Calculated properties

Within r2SCAN meta-GGA, the (010) surface of Hf2WTiC4 [C2/m] (7.9 Å film) is found to have a work function of 3.58 eV.

the hcp Co(0001) surface (9.9 Å slab) was studied in DFT (PBEsol), where its work function equals 5.11 eV. In experiments on it, the work function is 5.2 eV (single crystal, (0001) face, angle-resolved photoemission).

Within WC, the Mo1 N1 W1(110) surface [I41md, No. 109] (6.0 Å slab) is found to have a work function of 4.28 eV.

A slab model of the (11-20) surface of As2 Li1 Sn2 (about 8 Å thick, with aluminum in place of the outermost tin) was studied in DFT (PBEsol), where its work function equals 4.58 eV.

Within r2SCAN meta-GGA, the alpha-Rh2O3(0001) surface (4.7 Å slab) is found to have a work function of 5.20 eV.

A sheet of CuTe was studied in rev-vdW-DF2, where its work function equals 4.70 eV.

the In1 Pd2 Sb1(100) surface [Pmn21, No. 31] (7.9 Å slab) was studied in r2SCAN meta-GGA, where its work function equals 4.54 eV.

the Co1 Ga2(001) surface [P4/mmm, No. 123] (22.8 Å slab) was studied in vdW-DF-cx, where its work function equals 4.05 eV.